TASK on r2SCAN geometries predicts that silicon (space group Fd-3m) with a substitutional aluminum concentration of 1.5×10²¹ atoms/cm³ (3.12 at.%) (periodically repeated neutral dopants, lattice constants fixed at the undoped r2SCAN values, no SOC) (remark: not checked against measurements) has a hole Fermi energy (Ev − EF) with the acceptors replaced by host atoms and their holes compensated by jellium of 0.444 eV.
rev-vdW-DF2 gives Cu(CH₃C(O)CHC(CH₂)O)(acac) dissociation to Cu(acac) + CH₃C(O)CHC(CH₂)O (all species adsorbed on Cu(111)) (acac: acetylacetonate) a Cu-O bond length in the transition state (breaking bond) of 2.60 Å, an imaginary frequency of the transition state (magnitude, rigid slab) of 33 cm⁻¹, a q_ads(TS), net Bader charge of -1.06 e and a zero-point energy correction to the forward activation energy of -0.01 eV.
LAK on r2SCAN geometries gives a Ga atom (bonded to 4 O at 1.80 to 1.85 Å) (the higher in coupling of 2 such) in amorphous InGaZnO₄ (melt-quench model no. 5, without defects) (remark: such values missed their lab check; a learned potential made the glass) a ⁷¹Ga QCC (C_Q) of 14.7 MHz.
ωB97M-V//ωB97X-D3(BJ) predicts that S(OH)⁻(g) → S(g) + OH⁻(g) (remark: not checked against measurements) has an E_diss at 0 K of 3.25 eV.
rev-vdW-DF2 predicts that the band of the Ge-H stretch of GeH bonded to three Si (one mode per cell) at the reacting site after the step AsH3(g) → AsH2* + H* (at the two atoms of one dimer (bare Si and bare Ge)) on clean Si(001)-(2×1) surface (in-plane cell area of 2.4 nm²) (remark: the product may have lower forms) has a harmonic normal-mode frequency of 1984 cm⁻¹.
PBE0-D3(BJ)//ωB97X-D3(BJ) predicts that the gas-phase dissociation GaH3(NCMe) → GaH2(NCMe) + H (NCMe: acetonitrile) (remark: not checked against measurements) has a bond dissociation energy at 0 K of 3.33 eV.
r2SCAN+rVV10 predicts that the reaction phenol → OPh* + H* (by O-H scission) on clean (110) surface of tungsten (A = 1.13 nm² per cell) has a Bader net atomic charge of the reacting W at the saddle point of 0.25 e, a Bader net atomic charge of the reacting O at the saddle point of -1.13 e and a Bader net atomic charge of the reacting H at the saddle point of 0.20 e.
ωB97M-V//ωB97X-D3(BJ) gives the gas-phase dissociation SnMe3(SMe)⁺ → SnMe3⁺ + SMe (remark: not checked against measurements) an E_diss at 0 K of 1.32 eV.
transition-state theory on r2SCAN+rVV10 gives the reaction O-H* + Zr(NMe2)4 → O-Zr(NMe2)3* + HNMe2 (Zr(NMe2)4 = tetrakis(dimethylamido)zirconium) at a full inhibitor layer of acetic acid (bound by AcOH + OH* → C2H3O2* + H2O; 3.4 per nm²), less one molecule per cell, on amorphous SiO₂ surface with an OH density of 4.1 nm⁻² (1.45 nm² supercell, gas pressure 10 Pa) (remark: not checked against measurements; one patch of a glass that a learned potential made; the slab has a lower form; with estimated vibrations) a −kB d ln k_des/d(1/T) of the gaseous product at 250 °C of 0.80 eV, a log10 of the pre-exponential of the product desorption step in s⁻¹ at 250 °C of 17.4 and a log10 of the rate coefficient for desorption of the gaseous product in s⁻¹ at 250 °C of 9.6.
scalar-relativistic Hartree-Fock predicts that an isolated neutral Re–Bi atom pair (collision: head-on, energy: CM frame, electronic state: lowest found) (remark: not checked against measurements; lacks spin-orbit coupling, which matters here) has a turning-point distance for a collision energy of 3 eV of 2.200 Å, a turning-point distance for a collision energy of 10 eV of 1.920 Å, a turning-point distance for a collision energy of 30 eV of 1.641 Å and a turning-point distance for a collision energy of 100 eV of 1.324 Å.
PBE0-D3(BJ) gives gaseous ZrH(OMe)3 a permanent dipole moment of 2.90 D, a HOMO energy level of -7.35 eV, a calculated E_LUMO − E_HOMO of 7.01 eV, a ZPE correction to the electronic energy of 341.6 kJ mol⁻¹, a S° at T = 298 K of 464 J/(mol K) and a wavenumber of the strongest IR-active mode in the harmonic approximation of 1206 cm⁻¹.
r2SCAN+rVV10 predicts that a single Mo adatom on Rh(1 ML, pseudomorphic)/Ru(0001) (remark: the added element's arrangement is assumed) has a minimum adatom–Rh distance at the TS of the lowest-barrier hop of 2.23 Å, a height h at the TS of the most favorable hop, above the top atom of the clean surface of 1.69 Å, a Bader charge at the saddle point for the most favorable hop of 0.70 e and an unsigned Hirshfeld spin moment of the adatom in the transition state for the easiest hop of 0.00 μB.
RPBE//rev-vdW-DF2 gives the reaction Mo((CH3)3CN)2Cl2* + Al(CH3)3* → Mo((CH3)3CN)2Cl* + Al(CH3)3Cl* on Mo(110) (remark: only an estimate, as no saddle converged) an E_act vs. separately adsorbed reactants of 1.40 eV.
r2SCAN-D4//ωB97X-D3(BJ) predicts that the gas-phase electron-impact dissociative ionization C₂F₅Cl + e⁻ → CF₃⁺ + CF₂Cl + 2e⁻ (parent molecule: chloropentafluoroethane) has a reaction threshold energy from thermochemistry at 0 K of 12.71 eV.
scalar-relativistic PBE0 gives the Br + Br system (two neutral atoms in free space) (lowest electronic state found, relative to the separated-atom limit) (remark: not checked against measurements) an interaction energy at a separation of 0.3 Å of 7896.0 eV, an interaction energy at a separation of 0.35 Å of 5318.5 eV, an interaction energy at a separation of 0.4 Å of 3711.9 eV, an interaction energy at a separation of 0.45 Å of 2643.7 eV, an interaction energy at a separation of 0.5 Å of 1946.9 eV and an interaction energy at a separation of 0.6 Å of 1096.9 eV.
r²SCAN predicts that polar orthorhombic (Pca21) HfO2 with Ce on 25% of the cation sites (stress-free, one quasi-random Hf24Ce8O64 cell) has a direction-averaged clamped-strain static permittivity of 27.6, a κ along the long axis a (static, fixed strain) of 23.5, a strain-clamped static dielectric constant εbb of 28.3 and a static relative permittivity εr along the polar c-axis at constant strain of 31.1.